When the point defect Sn$_{\mathrm{Bi}}$ in LaCu$_{2}$BiO$_{2}$Te$_{2}$ [P4mm] (1 out of 4) is calculated with r2SCAN meta-GGA, the a-axis lattice constant is 4.108 Å, the lattice parameter c is 9.629 Å, the ⟨d$_{NN}$⟩ (dopant site, 4-fold coordination) is 2.388 Å and the lattice volume change on a per-atom basis is 1.284 %.
We ran r2SCAN meta-GGA on the point defect Pt$_{\mathrm{Ru}}$ in YRuIrB$_{2}$ [I-4m2] (1 out of 5) and found that its a-axis lattice constant is 3.891 Å, its lattice parameter c is 9.430 Å, its ⟨d$_{NN}$⟩ (dopant site, 4-fold coordination) is 2.228 Å and its lattice volume change on a per-atom basis is -0.840 %.
When TaSn$_{3}$S$_{4}$Se$_{4}$ [P2/m] is calculated with r2SCAN+D3(BJ), the a-axis lattice constant is 6.501 Å, the lattice constant b is 3.695 Å and the lattice parameter c is 12.10 Å.
We ran r2SCAN meta-GGA on the point defect Cu$_{\mathrm{Pd}}$ in Fr$_{2}$PdBr$_{6}$ [Fm-3m] (1 out of 4) and found that its a-axis lattice constant is 10.90 Å, its ⟨d$_{NN}$⟩ (dopant site, 6-fold coordination) is 2.501 Å and its lattice volume change on a per-atom basis is -1.104 %.
We ran r2SCAN meta-GGA on the point defect Ge$_{\mathrm{Sb}}$ in Cs$_{4}$Au$_{2}$AsSb [Amm2] (1 out of 4) and found that its a-axis lattice constant is 7.040 Å, its lattice constant b is 11.35 Å, its lattice parameter c is 7.876 Å, its ⟨d$_{NN}$⟩ (dopant site, 2-fold coordination) is 2.492 Å and its lattice volume change on a per-atom basis is -1.058 %.
We ran HSE06 hybrid DFT on the point defect Se$_{\mathrm{O}}$ (site 3 of 5) in monoclinic scandium sesquioxide (1 out of 27) and found that its a-axis lattice constant is 13.39 Å, its lattice constant b is 3.208 Å, its lattice parameter c is 8.083 Å, its ⟨d$_{NN}$⟩ (dopant site, 4-fold coordination) is 2.509 Å and its lattice volume change on a per-atom basis is 3.354 %.
We ran r2SCAN+rVV10 on the point defect Co$_{\mathrm{B}}$ in hexagonal boron nitride (1 out of 24) and found that its a-axis lattice constant is 2.514 Å, its lattice parameter c is 6.598 Å, its ⟨d$_{NN}$⟩ (dopant site, 3-fold coordination) is 1.825 Å and its lattice volume change on a per-atom basis is 2.193 %.
We ran r2SCAN meta-GGA on RhPt8 [I4/mmm] and found that its a-axis lattice constant is 8.328 Å and its lattice parameter c is 3.924 Å.
When the point defect Au$_{\mathrm{Ni}}$ (site 3 of 4) in Fe$_{2}$PdNi$_{9}$ [P4/mmm] (1 out of 36) is calculated with DFT (PBEsol), the a-axis lattice constant is 3.547 Å, the lattice parameter c is 10.55 Å, the ⟨d$_{NN}$⟩ (dopant site, 12-fold coordination) is 2.554 Å and the lattice volume change on a per-atom basis is 1.372 %.
When the point defect Bi$_{\mathrm{Zn}}$ in ZnAl$_{2}$GeN$_{4}$ [I-42m] (1 out of 5) is calculated with r2SCAN meta-GGA, the a-axis lattice constant is 4.525 Å, the lattice parameter c is 8.782 Å, the ⟨d$_{NN}$⟩ (dopant site, 4-fold coordination) is 2.328 Å and the lattice volume change on a per-atom basis is 3.533 %.
When the point defect Ni$_{\mathrm{Pt}}$ (6-fold site) in SrPt$_{5}$ [P6/mmm] (1 out of 30) is calculated with r2SCAN meta-GGA, the a-axis lattice constant is 5.440 Å, the lattice parameter c is 4.343 Å, the ⟨d$_{NN}$⟩ (dopant site, 6-fold coordination) is 2.617 Å and the lattice volume change on a per-atom basis is -0.706 %.
When the point defect O$_{\mathrm{F}}$ in MnTiF$_{6}$ (manganese fluorotitanate) [Fm-3m] (1 out of 24) is calculated with HSE06 hybrid DFT, the a-axis lattice constant is 7.907 Å, the ⟨d$_{NN}$⟩ (dopant site, 2-fold coordination) is 1.772 Å and the lattice volume change on a per-atom basis is -1.750 %.
We ran r2SCAN meta-GGA on Sn2Se3 [Cc] and found that its a-axis lattice constant is 7.596 Å, its lattice constant b is 11.86 Å and its lattice parameter c is 7.856 Å.
We ran r2SCAN meta-GGA on the point defect Si$_{\mathrm{Ge}}$ (3-fold site) in La$_{2}$Pt$_{2}$Ge$_{3}$ [P2$_{1}$/m] (1 out of 12) and found that its a-axis lattice constant is 4.423 Å, its lattice constant b is 7.114 Å, its lattice parameter c is 9.600 Å, its ⟨d$_{NN}$⟩ (dopant site, 3-fold coordination) is 2.467 Å and its lattice volume change on a per-atom basis is -0.361 %.
We ran DFT (PBEsol) on the point defect S$_{\mathrm{Te}}$ in rock salt stannous telluride (1 out of 16) and found that its a-axis lattice constant is 6.273 Å, its ⟨d$_{NN}$⟩ (dopant site, 6-fold coordination) is 3.027 Å and its lattice volume change on a per-atom basis is -0.917 %.
We ran r2SCAN meta-GGA on Cd substituting for Ga in Y2GaSnGe [P21/m] (1 in 6) and found that its a-axis lattice constant is 4.251 Å, its lattice constant b is 8.671 Å, its lattice parameter c is 6.375 Å, its ⟨d$_{NN}$⟩ (dopant site, 9-fold coordination) is 3.042 Å and its lattice volume change on a per-atom basis is 1.165 %.